{"compound": "Co2FeTaAs2", "space_group": "Pmc2_1", "method": "DFT-r2SCAN", "calculated E_g [eV]": 0.00}